Computed values

formula & symmetry & system & theory & remark & E_form [eV/atom] \\
\hline
tin zinc oxide (Sn5ZnO6) & Pmm2 & isolated sheet, 1L nanosheet & vdW-DF & doubtful: it includes the strain energy of another functional's geometry & -1.2 \\